Calculated properties

Within hybrid DFT (HSE06), interstitial O near the interface of orthorhombic Hf0.5Zr0.5O2(100) on amorphous Al2O3 (0.6 Å into the orthorhombic Hf0.5Zr0.5O2 from interface 1, bonded to 1 Hf + 1 O + 1 Zr at charge 0, bonded to 2 Al + 1 Hf + 1 Zr at charge -2) (remark: one site in one model; a metastable level; the defect moves or rebonds away from this site; its depth differs with its charge; this method missed its lab check) is found to have a position of the -1/-2 level above the valence-band top of orthorhombic Hf<sub>0.5</sub>Zr<sub>0.5</sub>O<sub>2</sub> of 2.00 eV, a (-1/-2) defect level below E<sub>C</sub> of o-Hf<sub>0.5</sub>Zr<sub>0.5</sub>O<sub>2</sub> of 3.56 eV, an ε(-1/-2) − E<sub>VBM</sub>, a-Al<sub>2</sub>O<sub>3</sub> of 1.68 eV and a depth of the (-1/-2) defect level below the conduction band edge of amorphous Al<sub>2</sub>O<sub>3</sub> of 3.75 eV.